Calculated properties

## InNa<sub>3</sub>I<sub>2</sub>Cl<sub>4</sub> [P-1, triclinic]
PET-OMAD-S+D3(BJ) (machine-learned potential) results
lowest zone-center optical phonon frequency (negative if imaginary): 39.99 1/cm

## BiLaBa<sub>2</sub>O<sub>6</sub> [Fm-3m, cubic]
vdW-DF2 results
atomic volume: 18.7 Å^3/atom